| Crystal | Space group | System | measured | Functional | Remark | Magnetic moment [μB/atom] |
|---|---|---|---|---|---|---|
| Ni7Pt | P4/mmm | - | - | GGA-PBEsol | - | 0.59 |
| Pb2VO4 | I4/mmm | - | - | HSE | - | 0.14 |
| WHf2VO8 | P2/m | on the lattice of WTi2VO8 | - | r²SCAN | - | 0.17 |
| LaVRhSn4 | Pnma | - | - | GGA-PBE | - | 0.35 |
| VPd5Te | P4/mmm | - | - | GGA-PBEsol | - | 0.00 |
| VFeAs2 | Pmc21 | spins up-up-down-down | - | r²SCAN | - | 0.00 |
| Yb2Eu2Bi2O | I4/mmm | +3% biaxial strain in the (001) plane | - | GGA-PBEsol | 4f moments left out | 2.00 |
| HfCrIr6 | P4/mmm | - | - | HSE | - | 0.19 |
| Cu2Sb-type MnAlGe | - | - | saturation moment per atom = 0.567 μB (Cu2Sb type, spontaneous moment) | GGA-PBEsol | - | 0.59 |
| MnAl2TiO6 | R3 | +1% biaxial strain in the (0001) plane | - | AM05 | not the ground state | 0.50 |
| Pu2Pt2Ge | P4/mbm | - | - | r²SCAN | not the ground state | 2.03 |
| Ba2MnTaO6 | Fm-3m | on the lattice of Ba2YbTaO6 | - | GGA-PBEsol | - | 0.40 |
| LiMnIrO6 | P312 | - | - | HSE | doubtful | 0.11 |
| Mn3Fe2Ni2 | Imm2 | at 15 GPa | - | HSE | - | 2.55 |
| C14H24N2NiO15P4 | C2/c | +2% biaxial strain in the (001) plane | - | r²SCAN | - | 0.03 |
| SmNiSi | I41md | - | - | HISS | - | 1.72 |
| LaNiO6Br | P312 | spins parallel | - | HSE | - | 0.22 |
| TlCoCl3 | P63/mmc | spins up-up-down-down | - | AM05 | - | 0.00 |
| NpSi | P21/m | +1.5% biaxial strain in the (100) plane | - | LDA | - | 0.00 |
| MoCo7 | P-6m2 | - | - | HSE12s | doubtful: the cell isn't fully relaxed | 1.97 |
| TiV3C2N2 | P-6m2 | - | - | GGA-PBEsol | - | 0.22 |
| W2CrTe4Se2 | P3m1 | spins ferromagnetic | - | rev-vdW-DF2 | - | 0.23 |
| CrHfCN | P21/c | - | - | r2SCAN+rVV10 | - | 0.69 |
| PdFeCl4 | I-4 | spins up-down-up-down | - | WC | - | 0.00 |